Calculated properties

crystal & space group & system & functional & remark & depth of the valence band maximum below the vacuum level in semilocal DFT [eV] & CBM depth below vacuum (semi-local functional) [eV] & experimental value \\
\hline
Ba2SrTa2O5N2 & I4/mmm & (001) surface & DFT (r2SCAN) & - & 2.86 & 1.39 & - \\
SiC & P63mc & (10-10) surface, against: water & r2SCAN+rVV10 & - & 5.91 & 3.19 & SiC (4H, P63mc): electron affinity 3.2 eV; SiC (cubic, F-43m): ionisation energy 7 eV (photoemission threshold) \\
Na$_2$BaO$_2$ & P$\bar{3}$m1 & (0001) facet & DFT (r2SCAN) & edges about 0.4 eV deeper on a face of like energy & 2.91 & -0.48 & - \\
NaPrO$_2$ & I4$_1$/amd & (001) facet, against: Si & r2SCAN+rVV10 & 4f levels left out & 4.23 & 0.33 & - \\
Bi$_2$O(SeO$_3$)(SeO$_4$) & P$\bar{1}$ & (01$\bar{1}$) facet & r2SCAN+rVV10 & - & 6.85 & 3.49 & - \\
MgAl2SiP4 & Pmn21 & (010) surface, against: water & r2SCAN+rVV10 & about 0.3 eV less on a face of like energy & 5.75 & 3.77 & - \\
PbHfGe$_4$O$_{12}$ & C2/m & (112) facet & r2SCAN+rVV10 & about 0.6 eV less on a face of like energy & 8.20 & 6.39 & - \\
ferroelectric LiTaO$_3$ & R3c & (11$\bar{2}$0) facet, against: InP & r2SCAN+rVV10 & a learned potential puts a cut that couldn't be used 0.36 J/m² lower & 8.30 & 3.96 & - \\
MgRb$_{2}$SiTe$_{2}$Se$_{2}$ & P2$_{1}$2$_{1}$2, #18 & (101) surface plane & r2SCAN+rVV10 & - & 4.02 & 1.75 & - \\
Ta$_4$V$_2$Re$_4$O$_{29}$ & R32 & (0001) facet & r2SCAN+rVV10 & the crystal distorts in a learned potential & 9.31 & 7.76 & - \\
Sr4Nd4Ga3AlO16 & P1 & (010) surface, against: CdTe & r2SCAN+rVV10 & a learned potential puts a cut that couldn't be used 0.14 J/m² lower; 4f levels left out & 6.34 & 2.22 & - \\
Zn4(SH)S3Cl & Pmn21 & (010) surface & r2SCAN+rVV10 & - & 7.66 & 5.17 & - \\
TlI$_3$ & Cmcm & (010) facet, against: TiO2 & r2SCAN+rVV10 & - & 6.25 & 5.35 & - \\
MoB$_6$O$_{12}$ & R$\bar{3}$ & (0001) facet & r2SCAN+rVV10 & - & 8.14 & 5.05 & - \\
TlGaCl6 & P-1 & (001) surface & r2SCAN+rVV10 & - & 8.31 & 7.39 & - \\
Cs$_2$Pt(TeO$_3$)Cl$_2$ & P$\bar{1}$ & (001) facet & r2SCAN+rVV10 & - & 4.63 & 2.72 & - \\
Ag2Nb3O7F3 & P21 & (100) surface & DFT (r2SCAN) & - & 8.57 & 6.05 & - \\
BaSiN$_2$ & Cmce & (010) facet & r2SCAN+rVV10 & - & 1.72 & -1.68 & - \\
Li2NiTeO6 & Pnn2 & (100) surface & r2SCAN+rVV10 & - & 7.73 & 6.25 & - \\
ZnAuF7 & Pmma & (001) surface & r2SCAN+rVV10 & - & 9.91 & 8.35 & - \\
K$_4$SeS & P4/mmm & (101) facet & DFT (r2SCAN) & - & 3.44 & 0.84 & - \\
Li$_2$CdSnS$_4$ & C2 & (001) facet & r2SCAN+rVV10 & - & 6.94 & 4.72 & - \\
SnSiO$_2$F$_4$ & P$\bar{1}$ & (001) facet & r2SCAN+rVV10 & - & 10.48 & 6.35 & - \\
Cd$_6$(SH)S$_5$Cl & Pmc2$_1$ & (010) facet & r2SCAN+rVV10 & - & 7.66 & 5.92 & - \\